Simulation summary

Task: estimate the DFT (PBEsol) result for SnInAu2 (#123).
Answer: density of states within about 0.2 eV of the Fermi level 0.398 states/eV per atom, elastic constant C11 93.80 GPa, elastic constant C12 85.95 GPa, elastic constant C13 84.09 GPa, elastic constant C33 97.13 GPa and elastic constant C44 -6.91 GPa

Task: estimate the DFT (PBEsol) result for Pt6WCr (#187) (remark: doubtful: two programs disagree under PBEsol).
Answer: magnetic moment 0.3 μB per atom

Q: What does TM give for GaBa3O (#221)?
A: The volume is 31 Å³ per atom.

Q: What does DFT (PBEsol) give for Mn2Ir3Mo (#12) (remark: not the ground state)?
A: The bulk modulus is 240 GPa.